Simulation summary

Q: What does r²SCAN give for Ag substituting for Cu (site 2 of 4) in Y3Cu8Ga (space group Cm) (1 in 24)?
A: The substitution energy is 0.2 eV.

Q: What does r2SCAN+D3(BJ) give for an ultrathin sheet of C1 Cu1 N2 (space group Cmcm) (1 layer)?
A: The mean distance to the nearest neighbour is 1.405 Å, the height between the outermost atoms is 0.000 Å, the lattice constant a is 2.924 Å and the lattice constant b is 5.026 Å.

Task: estimate the PBEsol result for the Cu4 Mn1 S5 (100) surface (space group I$\bar{4}$) (4.0 Å film).
Answer: surface energy 0.5 J/m2

Task: estimate the BEEF-vdW result for Ag2 Bi1 K4 Sb1 (space group Amm2).
Answer: volume 37 Å³/atom

Task: estimate the LDA result for a neutral Mg-on-Cu antisite in MgCu6O8 (space group Fm-3m) (30-atom cell).
Answer: density of states within about 0.4 eV of the Fermi level 0.400 states/eV per atom

Q: What does vdW-DF-C09 give for a Cd$_\text{Se}$ center (site 1 of 2) in ε-InSe (1 in 16) (remark: doubtful: it includes the strain energy of another functional's geometry)?
A: The substitution energy is 2.4 eV.

Task: estimate the r2SCAN+D3(BJ) result for a neutral P$_\text{As}$ center in As1 B3 P1 Sb1 (space group Cm) (36-atom cell, from the pure elements) (remark: doubtful: it includes the strain energy of another functional's geometry).
Answer: formation energy -0.6 eV

Task: estimate the HSE06 result for the wolframite-type ScTaO$_{4}$ (110) surface (11.0 Å film).
Answer: surface energy 1.5 J/m2